DFT results

Within r2SCAN+rVV10, Mo(NMe2)4 adsorbed on TiN(111), with a full layer of O in the places of the next N, and H on one O in three (undissociated, 1.08 molecules/nm²) (remark: not checked against measurements; an idealized termination; at best metastable, as a reacted form is lower in r2SCAN+rVV10) is found to have an adsorption energy E_ads (negative = exothermic) of -1.16 eV.
Within RPBE-D3//r2SCAN+rVV10, ZrCp(NMe2)3 adsorbed on hydroxylated α-Al2O3(0001), with 15.3 bridging OH per nm² (undissociated, 0.73 molecules/nm²) (remark: not checked against measurements) is found to have an adsorption energy E_ads (negative = exothermic) of -1.18 eV.
Within RPBE//rev-vdW-DF2, H2(ads) on Rh(211) (remark: the same calculation in rev-vdW-DF2 missed its lab check) is found to have an E_ads (negative if bound) of -0.38 eV.
trisilylamine adsorbed on hydroxylated monoclinic ZrO2(-111), with 4.5 bridging OH per nm² (undissociated, 0.75 molecules/nm²) was studied in RPBE-D3//r2SCAN+rVV10 (remark: not checked against measurements), where its adsorption energy E_ads (negative = exothermic) equals -1.03 eV.
Within rev-vdW-DF2//r2SCAN+rVV10, RuCp2 adsorbed on Si(111), with one Cl on each top Si atom (undissociated, 0.87 molecules/nm²) (remark: not checked against measurements; the gap nearly closes, so it's sensitive to the cell and method) is found to have an adsorption energy E_ads (negative = exothermic) of -0.41 eV.
Within ωB97M-V//r2SCAN+rVV10, AsH3 on hydroxylated wurtzite ZnO (10-10) with 3.0 on-top OH, 3.0 bridging OH and 3.0 co-adsorbed H2O molecules per nm² (undissociated, 0.75 molecules/nm²) (remark: not checked against measurements) is found to have an adsorption energy E_ads (negative = exothermic) of -0.34 eV.
H2O adsorbed on Al/Sc-terminated Al3Sc(111) was studied in RPBE//rev-vdW-DF2 (remark: the same calculation in rev-vdW-DF2 missed its lab check), where its E_ads (negative if bound) equals -0.41 eV.
Within optB88-vdW//rev-vdW-DF2, MoOF(ads) on Mo(110) (remark: the same calculation in rev-vdW-DF2 missed its lab check) is found to have an E_ads (negative if bound) of -5.54 eV and a formation energy referenced to solid Mo and gas-phase HF, H2O and H2 of -2.29 eV.
tricarbonyl(1,3-cyclohexadiene)ruthenium adsorbed on amorphous SiO2 with 4.1 Si-CH3 per nm² (coverage 0.69 per nm², intact) was studied in rev-vdW-DF2//r2SCAN+rVV10 (remark: not checked against measurements; one small patch, and a learned potential made the glass), where its adsorption energy E_ads (negative = exothermic) equals -0.53 eV.
Within rev-vdW-DF2//r2SCAN+rVV10, ZrCp(NMe2)3 adsorbed on hydroxylated hexagonal La2O3(0001), with 10.0 OH per nm² (coverage 0.83 per nm², intact) (remark: not checked against measurements; one of several forms of this termination; the surface is metastable, as it has a lower form) is found to have an adsorption energy E_ads (negative = exothermic) of -0.99 eV.
Within optB88-vdW//rev-vdW-DF2, SiH3I adsorbed on Si-terminated TiSi(210) (axes b < c < a) (remark: the same calculation in rev-vdW-DF2 missed its lab check) is found to have an E_ads (negative if bound) of -1.68 eV and a formation energy (gas-phase references: SiH4, HI, H2) of -2.35 eV.
Within HSE06-D3//r2SCAN+rVV10, EtSH adsorbed on bare β-Si3N4(0001) (undissociated, 0.67 molecules/nm²) (remark: not checked against measurements; the surface is metastable, as it has a lower form; at best metastable, as a reacted form is lower in r2SCAN+rVV10) is found to have an adsorption energy E_ads (negative = exothermic) of -2.07 eV.
Within rev-vdW-DF2, Mg(EtCp)2 adsorbed on bare Cu(111) (undissociated, 0.67 molecules/nm²) (remark: the same calculation in r2SCAN+rVV10 missed its lab check; at best metastable, as a reacted form is lower in r2SCAN+rVV10) is found to have an adsorption energy E_ads (negative = exothermic) of -0.94 eV.
Within HSE06-D3//r2SCAN+rVV10, GaMe3 adsorbed on a free monolayer of WS2 (undissociated, 0.72 molecules/nm²) (remark: not checked against measurements) is found to have an adsorption energy E_ads (negative = exothermic) of -0.75 eV.
Al(C2H5)3 on Al/Ni-terminated NiAl(110) was studied in RPBE//rev-vdW-DF2 (remark: the same calculation in rev-vdW-DF2 missed its lab check), where its E_ads (negative if bound) equals 0.16 eV and its reaction energy of formation from solid aluminum, gaseous CH4 and gaseous H2 equals 5.12 eV.
Within ωB97M-V//r2SCAN+rVV10, O3/bixbyite-In2O3(111) (clean surface) (undissociated, 0.56 molecules/nm²) (remark: at best metastable, as a reacted form is lower in r2SCAN+rVV10) is found to have an adsorption energy E_ads (negative = exothermic) of -1.08 eV.
Within r2SCAN+rVV10, pyridine adsorbed on bare GaAs(110) (undissociated, 0.74 molecules/nm²) (remark: this method missed its lab check) is found to have an adsorption energy E_ads (negative = exothermic) of -1.39 eV.
Within RPA@PBEsol//r2SCAN+rVV10, HfCl4 adsorbed on aminated monoclinic HfO2(001), with 3.8 bridging NH2 and 3.8 bridging OH per nm² (undissociated, 0.95 molecules/nm²) (remark: not checked against measurements; the surface is metastable, as it has a lower form) is found to have an adsorption energy E_ads (negative = exothermic) of -2.16 eV.
Within r2SCAN+rVV10, atomic Cl adsorbed on a free monolayer of MoS2, with one top S in 16 missing (coverage 0.72 per nm²) (remark: not checked against measurements) is found to have an adsorption energy E_ads (negative = exothermic) of -3.29 eV and an E_ad referenced to 0.5 Cl2 of -1.98 eV.
Within rev-vdW-DF2, Hf(NMe2)4 adsorbed on W(110), with half a layer of O in threefold hollows (2×1) (undissociated, 0.88 molecules/nm²) (remark: not checked against measurements; partly dissociated, with a bond stretched by over 18%; at best metastable, as a reacted form is lower in r2SCAN+rVV10) is found to have an adsorption energy E_ads (negative = exothermic) of -2.48 eV.
imidazole adsorbed on Si0.5Ge0.5(100)-(2×1), with one H on each dimer atom (undissociated, 0.82 molecules/nm²) was studied in rev-vdW-DF2//r2SCAN+rVV10 (remark: not checked against measurements; one random arrangement of the alloy), where its adsorption energy E_ads (negative = exothermic) equals -0.33 eV.
AlH2F on Al/Ir-terminated IrAl(110) was studied in rev-vdW-DF2 (remark: this method missed its lab check; a bond is so stretched that an adsorbate may be little more than its pieces), where its E_ads (negative if bound) equals -3.53 eV and its reaction energy of formation from solid aluminum, gaseous HF and gaseous H2 equals -3.97 eV.
Within ωB97M-V//r2SCAN+rVV10, SiMe3Cl adsorbed on hydroxylated rutile SnO2(110), with 4.7 terminal OH and 4.7 bridging OH per nm² (undissociated, 0.78 molecules/nm²) (remark: not checked against measurements; depends on the slab's thickness) is found to have an adsorption energy E_ads (negative = exothermic) of -0.50 eV.
Al(CH3CH(CH3)O)(N(CH3)2)2 adsorbed on Al-terminated γ-TiAl(110) was studied in RPBE//rev-vdW-DF2 (remark: the same calculation in rev-vdW-DF2 missed its lab check), where its E_ads (negative if bound) equals -1.28 eV and its formation energy w.r.t. Al(s) + CH4(g) + H2O(g) + NH3(g) + H2(g) equals 5.04 eV.